We ran r2SCAN on r2SCAN+rVV10 geometries on Al in place of Hf paired with a vacancy of O at the 180° domain wall on (010) in polar orthorhombic (Pca21) HfO2 (with the tetragonal pattern reversed and the polar layers in register, which is locally Pbca, charge +1, defect at (0, 0, 0) and (0.25, -0.25, -0.25) of the non-polar parent's cell, 3-fold O site, one defect per 53 Å² of wall, wall moving with oxygen crossing the cation plane) (remark: not checked against measurements; a well on the path isn't counted; uncorrected for its images' field, which can attract the wall) and found that its overall migration barrier of the domain wall past the defect in the easier direction is 1.081 eV and its overall migration barrier of the domain wall past the defect in the harder direction is 1.784 eV.